Simulation summary

Co₂IrPd₂Si₅ [#99], at a pressure of 6 GPa | PBE | DOS within ~0.2 eV of EF 0.560 states/eV per atom
NbO₈Rb₃ [#121], lattice parameters set to K₃NbO₈ values | PBEsol | εs 8